First-principles data

PET-MAD, on structures that it relaxed and DFT didn't run on MAB phase Mo₂AlB₂ [Cmmm, no. 65], (010) slab (remark: on (010), nearest to Al) finished: machine-learned force field (MLFF) energy of side-by-side N₂ dissociation products at MLFF-optimized geometries = -1.29 eV
PET-MAD, on structures that it relaxed and DFT didn't run on La₃PdAg₂In₃ [P6̄2m, no. 189], (112̄1) slab (remark: on the LaAg side of (11−21), nearest to La) finished: machine-learned force field (MLFF) energy of side-by-side N₂ dissociation products at MLFF-optimized geometries = -1.39 eV
PET-MAD, on structures that it relaxed and DFT didn't run on NbOsP [Pnma], (210) surface (remark: on (210), nearest to Os and P) finished: machine-learned force field (MLFF) energy of side-by-side N₂ dissociation products at MLFF-optimized geometries = -1.30 eV